Calculated properties

MoOCl$_{4}$(a) → MoOCl$_{3}$(a) + Cl(a) on the Mo(321) surface with a preadsorbed hydrogen density of 10.8 atoms/nm², slab cell with a surface area of 1.11 nm²
functional: harmonic transition-state theory on RPBE//rev-vdW-DF2
remark: may be too fast, as any rise to the separated fragments isn't counted
log10 of the reaction probability per collision from the gas (300 °C, if the layer doesn't block it): 0.0